Calculated properties

Q: What does DD-RSH-CAM give for the Si_In defect in Al₃As₄In (space group P4̄3m) (chemically ordered alloy) (remark: a further charge may be stable; this method missed its lab check)?
A: The highest stable charge is 1 e and the lowest stable charge is -1 e.

Q: What does HSE06 hybrid DFT give for interstitial-type H defect near the boundary of non-crystalline La₂O₃ on non-crystalline SiO₂ (at a depth of 1.6 Å in amorphous La₂O₃ from interface 2, bonded to 1 La + 1 O for q = +1 and to 4 La for q = -1) (remark: one site in one model; the H stays a proton, with its electrons on the stack's own atoms)?
A: The net spin moment (charge state 0) is 1 μB, the length of the H atom's shortest bond, to O (charge state 0) is 0.971 Å, the intrinsic atomic orbital (IAO) charge of the H atom (charge state 0) is 0.36 e and the largest Hirshfeld spin of one atom, on La (charge state 0) is 0.32 μB.

Q: What does HISS give for an O vacancy close to the interface of a HfO₂/SiO₂ gate stack on Si₀.₇₅Ge₀.₂₅(001) biaxially strained to match Si (0.3 Å into the Si0.75Ge0.25 from interface 1, the upper (001) face of Si0.75Ge0.25 against SiO2, total charge 0, reaction: Si-Si + H2S → Si-SH + H-Si) (remark: one path at one site in one model; an end point may not be fully relaxed; more than one step, with one saddle converged; the path dips below its end; not checked against measurements)?
A: The reverse barrier is 0.71 eV.

Q: What does harmonic transition-state theory on rev-vdW-DF2 give for CH₃OH(ads) → CH₃O(ads) + H(ads) on acetylacetonate-covered Ru(101̄5) (1.8 ligands/nm²) (1.69 nm² cell, acac: acetylacetonate) (remark: this method missed its lab check on clean surfaces' barriers; the barrier may be too high, as the path starts above the reactants' lowest state; any barrier to entering the layer is left out)?
A: The log10 of the reaction probability per collision from the gas (300 °C, if the layer doesn't block it) is -0.3.

Q: What does PBEsol on rescaled r2SCAN geometries give for a freestanding 1.82-nm-thick (110)-oriented thin film of titanium disilicide (TiSi₂) (space group Cmcm) (32 atomic planes thick, silicon outermost on each side, initially 0.40 Å from the silicon plane beneath) (remark: not checked against measurements)?
A: The excess energy over the bulk crystal (0 K, surplus atoms referred to diamond Si) is 0.179 eV/atom and the excess energy per nominal surface area (0 K, surplus atoms referred to diamond Si) is 1.87 J/m².

Task: estimate the RPBE + transition-state theory with a kT/h prefactor result for a threefold-coordinated C atom with one dangling bond and three Si neighbours, near the interface between Al₂O₃ and 4H-SiC(0001) (0.9 Å into the 4H-SiC from interface 2, the C face, (000-1), of 4H-SiC against Al2O3, total charge 0, reaction: C-H → bare C + H on a nearby anion) (remark: one path at one site in one model; a higher saddle may be missing; the same calculation in HSE06 missed its lab check).
Answer: log10 of the zero-point-corrected forward rate per second (at 125 °C) -33.4, log10 of the zero-point-corrected forward rate per second (at 400 °C) -14.3, log10 of the zero-point-corrected reverse rate per second (at 125 °C) 2.2 and log10 of the zero-point-corrected reverse rate per second (at 400 °C) 6.8

Q: What does HISS give for a substitutional carbon defect (C_Si) near the SiO₂-on-SiC interface (4H polytype, (11̄00) plane) (0.3 Å from interface 1 in a-SiO₂, coordinated by 1 C and 3 O) (remark: one site in one model; involves a charge that breaks a bond of the interface's own; the same calculation in HSE06 missed its lab check)?
A: The effective correlation energy U (charge 0) is 4.66 eV.

Task: estimate the r2SCAN ΔSCF on r2SCAN+rVV10 geometries result for a surface Y atom (bonded to 5 O, and to S of the adsorbate; 1.5 Å below the adsorbate-free surface's top heavy atom) beside reacted EtSH (split into C2H5S (on Y) and H (on O)) on (111) facet of Y₂O₃ in the bixbyite structure, hydroxylated to 3.1 bridging OH per nm² (adsorbed at an areal density of 0.52/nm²) (remark: its lab check passed, but had no case like this; other products may be lower; less sure for a transition metal in a compound).
Answer: core-level Y 3d5/2 binding-energy shift (relative to the substrate's own line) 0.31 eV, initial-state part of the Y 3d5/2 shift (relative to the substrate's own line) 0.41 eV and final-state (screening) part of the Y 3d5/2 shift (relative to the substrate's own line) -0.10 eV

Task: estimate the LAK on r2SCAN geometries result for a Ga atom (bonded to 5 O; 3.62 Å from the defect) at an O vacancy (charge +2; the missing O was bonded to 2 In, 1 Ga and 1 Zn; nearest metals In at 2.0 Å, Zn at 2.0 Å, In at 2.4 Å, Ga at 2.6 Å and Ga at 3.6 Å) in a-InGaZnO (In:Ga:Zn = 2:3:1) (remark: such values missed their lab check; a learned potential made the glass).
Answer: quadrupole coupling C_Q of ⁷¹Ga -12.8 MHz

Q: What does r2SCAN on PBEsol geometries give for randomly placed F atoms on W sites in W (space group Im-3m) (3.0 per 100 lattice sites) (remark: many defects may have changed form on relaxing)?
A: The density of states at the Fermi level is 0.42 states/(eV atom).

Task: estimate the DFT (PBEsol) result for the band of the symmetric Si-C stretch of CH3 bonded to Si (one mode per cell) at the reacting site after the step SiMe3(NMe2) → SiMe3* + NMe2* on clean Cu(100) (lateral cell size 1.0 nm²) (remark: the product may have lower forms).
Answer: mean length of the stretching bonds 1.903 Å

Q: What does HSE06 hybrid DFT give for the Hᵢ–Ge_La pair in hexagonal lanthana (space group P3̄m1) (charge +1, spin 1/2, about Cs symmetry, nucleus: Ge with 4 O at 1.86 to 1.93 Å, part of the defect and with the most spin) (remark: this charge is never the stable one; the isotropic part lacks core polarization)?
A: The isotropic ⁷³Ge hyperfine coupling a is -582 MHz and the axial ⁷³Ge hyperfine coupling b (A∥ = a + 2b) is -12.5 MHz.

Q: What does DD-PBE0 on HSE06 geometries give for the Be_Al–Be_Al pair in wurtzite aluminum nitride (charge -1, spin 1/2, about Cs symmetry, nucleus: Al with 4 N at 1.87 to 1.91 Å, 1.88 Å from the atom with the most spin, mean of 2 alike)?
A: The quadrupole coupling eQVzz/h of ²⁷Al is 4.34 MHz and the net spin on the atom (in its Voronoi cell) is 0.001 electrons.

Task: estimate the r2SCAN+rVV10 result for the band of the Al-Cl stretch of Cl bonded to Al (one mode per cell) at the reacting site before the step O-AlCl2* + H2O → O-AlCl(OH)* + HCl (earlier: AlCl3 monomer binds at O-H and loses Cl as HCl) on amorphous InGaZnO₄ surface model (OH coverage = 6.9 nm⁻²) (lateral cell size 1.2 nm²) (remark: one small patch, and a learned potential made the glass).
Answer: mean length of the stretching bonds 2.097 Å, Cartesian force constant between the bond's two atoms (along the bond) 14.0 eV/Å² and share of the named motion in the band 69 %

Task: estimate the TASK result for an O vacancy with added 2 F near the interface of SiO2 on Si0.75Ge0.25(001) strained to Si (0.4 Å into the amorphous SiO2 from interface 1) (remark: one site in one model; one charge is only metastable; the same calculation in HSE06 missed its lab check).
Answer: transition level above valence band of Si0.75Ge0.25 (+2/0) -1.14 eV

Q: What does r2SCAN+rVV10 give for the reaction SiH3(NiPr2) → SiH3* + NiPr2* (dissociative adsorption) on bare Si(100), with buckled dimers (p(2×2)) (1.18 nm² cell)?
A: The zero-point correction to the activation barrier (from the adsorbed state) is -0.01 eV, the zero-point correction to the transition-state energy (relative to the separated reactants) is 0.00 eV and the zero-point correction to the adsorption energy before reaction is 0.01 eV.